We ran PBEsol + SOC + Landauer transport on Sc solute at the Ir Σ5(210)[001] STGB (fcc) (replacing Ir, 6.05 solute atoms per nm²) (remark: the same calculation in r2SCAN missed its lab check on pure metals' clean boundaries; may not be converged) and found that its ΔRA relative to the clean boundary is 0.46 fΩ m², its areal resistance is 0.956 fΩ m², its mean electron reflection probability is 65.2 % and its Landauer G/A is 0.6815 ×10¹⁵ S/m².
We ran r²SCAN + Landauer transport on Si at the Σ11 (113)[1-10] symmetric tilt grain boundary in fcc Cu (substituting for Cu, 3.14 solute atoms per nm²) (remark: this method missed its lab check on pure metals' clean boundaries; may not be converged) and found that its ΔRA relative to the clean boundary is 0.137 fΩ m², its areal resistance is 0.202 fΩ m², its mean electron reflection probability is 18.7 % and its Landauer G/A is 0.9225 ×10¹⁵ S/m².